crystal & system & theory & N↑ − N↓ in the atom's Voronoi cell [electrons] \\
\hline
Si & substitutional Zn dopant adjacent to a Cu interstitial defect, charge 0, spin 1/2, about Cs symmetry, nucleus: Si with 3 Si at 2.34 to 2.36 Å, 1 Cu at 2.53 Å and 1 Zn at 2.55 Å, with the most spin, mean of 2 alike & r²SCAN on HSE06 geometries & 0.139 \\